Computed values

## F-covered RuAl(110) at a coverage of 4.0 F atoms/nm², starting from the clean surface, reaction 1/2 F2(g) → F(surface), 1.00 nm² supercell
r2SCAN+rVV10 results
remark: this method missed its lab check; a rebuilt layer, which a real surface needn't reach; r2SCAN+rVV10's magnetism here may be an artefact
ΔE_r averaged over coverage from 0 to this value: -3.98 eV
average reaction energy from 1.0 per nm² to this coverage: -4.05 eV

## Cl-substituted α-Al₂O₃(0001) (initially bare, 0.7 O replaced per nm², 2 Cl per replaced O), reaction O(surface) + 2 HCl(g) → 2 Cl(surface) + H2O(g), 1.37 nm² supercell
rev-vdW-DF2//r2SCAN+rVV10 results
remark: not checked against measurements
ΔE_r averaged over coverage from 0 to this value: -1.69 eV

## AlN(10-10), with one NH2 on each top Al and one H on each top N, after replacing 6.5 NH2 per nm² by F, reaction NH2(surface) + 1/2 F2(g) → F(surface) + 1/2 N2(g) + H2(g), 0.93 nm² cell
HSE06//r2SCAN+rVV10 results
remark: not checked against measurements
ΔE_r averaged over coverage from 0 to this value: -3.06 eV

## partially F-substituted Si(100)-(2×1):Cl (one Cl per dimer atom, 1.7 Cl nm⁻² exchanged for F), reaction Cl(surface) + 1/2 F2(g) → F(surface) + 1/2 Cl2(g), 1.18 nm² supercell
rev-vdW-DF2//r2SCAN+rVV10 results
remark: r2SCAN+rVV10 missed its lab check on metals
ΔE_r averaged over coverage from 0 to this value: -1.98 eV